crystal & system & theory & remark & core-level Si 2p binding-energy shift (relative to the mean line inside the 4H-SiC without the defect) [eV] \\
\hline
SiO2 on the polar faces of 4H-SiC & Si atom (bonded to 3 O at 1.63 to 1.64 Å and 1 Si at 2.41 Å; 1.4 Å from the defect's centre; 2.6 Å into the amorphous SiO2 from the interface at the Si face (0001) of 4H-SiC) at an O vacancy (charge 0; 2.7 Å into the amorphous SiO2 from the interface at the Si face (0001) of 4H-SiC) in a stack & HSE06 ΔSCF & atoms' shifts narrowly missed their lab check; one small model of the interface; the frozen core made Si's shifts 12% too large in test molecules; includes this model's interface dipole & 1.67 \\